Calculated properties

DFT-HSE06 predicts that silicon on the aluminum site (SiAl) in α-aluminum(III) oxide (net spin 0 μB at charge +1 and 1 μB at charge 0) (remark: one charge is never the lowest (negative U); from an extrapolated curve; such values missed their lab check) has a Franck–Condon shift d_FC in charge state 0, from the geometry of charge state +1 of 2.20 eV and a S_HR in charge state 0, from the geometry of charge state +1 of 44.
HISS predicts that a vacancy–oxygen defect pair (V_Si–O_i) in 4H-carborundum (on the quasi-cubic site of Si, net spin 1 μB at charge -1 and 0 μB at charge -2, in a metastable form at charge -1) (remark: the same atoms are lower as another defect; such values missed their lab check) has a Franck–Condon shift d_FC in charge state -1, from the geometry of charge state -2 of 0.51 eV, a S_HR in charge state -1, from the geometry of charge state -2 of 6.7, an energy of the effective phonon mode at charge -1, 1D configuration coordinate for the -1/-2 transition of 70 meV, a Franck–Condon shift d_FC in charge state -2, from the geometry of charge state -1 of 0.48 eV, a S_HR in charge state -2, from the geometry of charge state -1 of 6.4 and an energy of the effective phonon mode at charge -2, 1D configuration coordinate for the -1/-2 transition of 69 meV.
DD-r2SCAN predicts that a carbon–lanthanum defect pair (CO–LaHf) in monoclinic hafnium(IV) oxide [P21/c] (on the O site with 3 Hf neighbours at a mean 2.08 Å, net spin 1 μB at charge +2 and 2 μB at charge +1, in a metastable form at charge +1) (remark: it has rearranged away from the named sites; one charge is never the lowest (negative U); such values missed their lab check) has a Franck–Condon shift d_FC in charge state +2, from the geometry of charge state +1 of 1.10 eV, a S_HR in charge state +2, from the geometry of charge state +1 of 32, an energy of the effective phonon mode at charge +2, 1D configuration coordinate for the +2/+1 transition of 29 meV, a Franck–Condon shift d_FC in charge state +1, from the geometry of charge state +2 of 1.09 eV, a S_HR in charge state +1, from the geometry of charge state +2 of 31 and an energy of the effective phonon mode at charge +1, 1D configuration coordinate for the +2/+1 transition of 29 meV.